Compound & Symmetry & System & Method & Remark & Result \\
\hline
an extra Rh atom in amorphous TiSi2O6 & - & charge +3, Fermi level at mid-gap, mean over cells' lowest sites & r²SCAN+rVV10 on r²SCAN geometries & not checked against measurements; a learned potential made the glass & solution energy (against bulk Rh) 3.32 eV; solution energy (against a free Rh atom) -2.47 eV \\
Ti$_2$AlN & P6$_3$/mmc, #194 & indium interstitial & optB86b-vdW on r²SCAN geometries & not checked against measurements; it pushes an atom of Al off its site & solution energy (against bulk In) 2.55 eV \\
Ti$_2$CN & I4$_1$/amd, #141 & cadmium on the nitrogen site, ordered alloy & PBEsol on r²SCAN geometries & not checked against measurements & solution energy (against bulk Cd and N2) 8.80 eV \\
molybdenum mononitride (MoN) & Pnma, #62 & vanadium on the molybdenum site & optB86b-vdW on r²SCAN geometries & not checked against measurements; the perfect host can distort, which makes this less sure & solution energy (against bulk V and bulk Mo) -1.26 eV \\
tungsten disilicide (WSi$_2$) & I4/mmm, #139 & palladium on the silicon site, Δμ$_i$ ≤ 0 and vacancy E$_f$ ≥ 0 as the only bounds on the rich limits, no limits from other compounds & r2SCAN & not checked against measurements; may not be converged with the cell's size & solution energy (W-rich, Pd from bulk Pd) 1.46 eV; solution energy (Si-rich, Pd from bulk Pd) 1.93 eV \\
glassy ZrSiO$_4$ & - & one Kr atom, most stable location in one simulation box, center-to-nearest-atom distance in undisturbed glass: 2.76 Å, shortest contact: Kr···O 3.09 Å & PBE0-D3(BJ) on r²SCAN+rVV10 geometries & not checked against measurements; a learned potential made the glass; bonds of the glass change & solution energy (from the free gas, negative if bound) 0.09 eV \\
palladium (Pd) & Fm-3m, #225 & I at a vacancy trap site, I neighboring 12 Pd, incl. vacancy formation, μ_I from I2(g) & PBEsol on rescaled r²SCAN geometries & not checked against measurements; run without spin, though r2SCAN would give the crystal moments & solution energy (without zero-point energy) 0.17 eV; solution energy (with zero-point energy from r2SCAN) 0.18 eV \\
extra W atom in organosilicate glass (SiCOH) whose bridges are one-quarter CH$_2$ & - & charge state +1, E$_F$ at midgap, averaged over the lowest-energy site of each cell & PBEsol on r²SCAN geometries & not checked against measurements; the glass is a bond-switching model & solution energy (against bulk W) 6.04 eV; solution energy (against a free W atom) -3.11 eV \\